We ran GGA-PBEsol on V5Al2C3 in R-3m (+1.5% shear strain between [1-100] and [11-20]) and found that its density of electronic states g(E) within roughly 0.2 eV on either side of the Fermi level is 0.505 states/eV per atom, its strain energy is 1.170 meV/atom and its shearing stress (τ) is 2.295 GPa.
We ran rVV10 on ReMo3S8 in Imm2 and found that its heat of formation is -0.82 eV per atom.
We ran r²SCAN on cesium manganese iodide (CsMnI₃) in #221 and found that its electron band mass is 0.25 m_0.
We ran LDA on potassium hexafluoroiodate (KIF₆) in #166 (remark: doubtful) and found that its electron band mass is 2.27 m_0.
When barium bismuthate (BaBiO₃) in #221 is calculated with HSE, the density of electronic states g(E) within roughly 0.2 eV on either side of the Fermi level is 0.122 states/eV per atom.
We ran vdW-DF-cx on HfTiPt₃Ni₃ in #69 and found that its calculated bandgap is 0.00 eV.
We ran rVV10 on VFeCo₆ in #187 (remark: doubtful) and found that its mean atomic volume is 11.2 Å^3/atom.
We ran GGA-PBEsol on ordered In₀.₆Al₀.₄As₀.₄Sb₀.₆ in #8 (biaxially strained by -2% in the (001) plane) and found that its mean atomic volume is 29.0 Å^3/atom.
When ordered Hf₀.₂₅Zr₀.₇₅CoPtIn in #215 (FM configuration) is calculated with r²SCAN (remark: doubtful), the mean atomic volume is 17.0 Å^3/atom.
We ran PET-OMat-S (machine-learned potential) on Tl2PuCl6 in P-3m1 and found that its wavenumber of the lowest-lying optical phonon at the Brillouin zone centre (negative if imaginary) is -41.22 1/cm.
When C₆H₂F₄O₂ in #14 is calculated with HSE06+D3(BJ), the calculated bandgap is 4.35 eV.
As measured, SiC (phase not stated) has a bulk modulus of 214 GPa (ceramic, armour-grade tile, density 3.152 g/cm3, ultrasonic). We ran GGA-PBEsol on silicon carbide (SiC) in #58 and found that its bulk modulus K is 206 GPa.
We ran GGA-PBEsol on Hf₃NbC₂Si₂ in #164 (ordered, space group P3̄m1, 17% unlike pairs) and found that its R at 589 nm is 46.65 %, its refractive index at 589 nm is 3.268, its k at 589 nm is 2.507, its refractive index at 193 nm is 2.000 and its k at 193 nm is 2.247.
When ordered Sn₀.₂₅Ge₀.₇₅S in #47 (under 1.5 GPa pressure) is calculated with r2SCAN+rVV10, the density of electronic states g(E) within roughly 0.2 eV on either side of the Fermi level is 0.026 states/eV per atom.
We ran MACE-MPA-0 (machine-learned potential) on cadmium metasilicate (CdSiO₃) in #167 and found that its VRH shear modulus G is 107.0 GPa, its Young's modulus (Voigt–Reuss–Hill average) is 276.2 GPa, its Hill-averaged Poisson ratio is 0.290, its speed of sound (longitudinal, polycrystalline) is 7.422 km/s, its S-wave velocity of the polycrystalline material is 4.033 km/s and its Debye temperature (elastic) is 632.2 K.
We ran TM on MoNi₅ in #189 and found that its heat of formation is -0.03 eV per atom.
When YPd₄Cu₂Si in #166 is calculated with PBEsol+DMFT, the largest lasting magnetic moment of any d shell in the paramagnetic regime is 0.015 Bohr magnetons, the max. d-shell μ_inst is 0.687 Bohr magnetons and the m*/m_band is 1.007.
When CrAu₃ in #139 is calculated with LDA, the heat of formation is 0.12 eV per atom.
We ran rMS-RPBEl on PdTaF₆ in #225 and found that its density of electronic states g(E) within roughly 0.2 eV on either side of the Fermi level is 1.075 states/eV per atom.
We ran BEEF-vdW on GdAgS₂ in #109 and found that its reciprocal of the direction-averaged inverse hole effective mass is 0.594 m_0 and its largest on-site spin moment is 6.721 Bohr magnetons.
We ran r²SCAN on Zr3Fe2Cu in P4/mmm and found that its mean atomic volume is 16.2 Å^3/atom.
Experimentally, unstrained Cu2HgSnSe4 (tetragonal, I-42m) has a band gap of 0.17 eV. When stannite Cu2HgSnSe4 in I-42m (+1.2% biaxial strain in the (001) plane) is calculated with vdW-DF2, the calculated bandgap is 0.00 eV.
When BaHfSb₂O₈ in #12 is calculated with GGA-PBEsol (remark: doubtful), the reciprocal of the direction-averaged inverse hole effective mass is 3.192 m_0.
When Mn₂Pt₃Pd₃ in #1 is calculated with GGA-PBEsol, the heat of formation is -0.14 eV per atom.